Compound  Space group  Case  Theory  Remark  γ (relative to bulk and molecular H2) [J/m2]
Ge5Si  P21  (001) surface, 11.8-Å-thick slab passivated with hydrogen  DFT (PBEsol)  doubtful: the cells may differ in a second way, such as a distortion that only some of them made, so their differences needn't come from the stated change  0.401